crystal	system	theory	remark	ΔE$_{sol}$ (host + rutile TiO$_{2}$ → doped host + monoclinic ZrO$_{2}$) [eV per Ti]
t-ZrO$_{2}$ (101) slab in vacuum (P42/nmc, 6 cation layers)	indexed on a 3.6 × 3.6 × 5.2 Å cell, with 2 H2O taken up on each face, doped with 1 Ti for Zr per 45 Å² cell, dopants in the middle layers	one-shot HSE06 on r²SCAN+rVV10 orbitals and geometries	not checked against measurements	0.336